orthorhombic zinc beryllium sulfide (ZnBe₄S₅) (Imm2), temperature: 900, bands: hse06, carriers: holes, doping: 19 by AMSET (r²SCAN's bands fitted to HSE06's, with spin-orbit coupling) → polar optical phonon (POP) fraction of intrinsic hole scattering at 900 K 92 %, hole POP scattering rate at 900 K (undoped crystal) 174.3 per ps, Seebeck coefficient calculated with AMSET at 900 K and a hole concentration of 10¹⁹ cm⁻³ 424 uV/K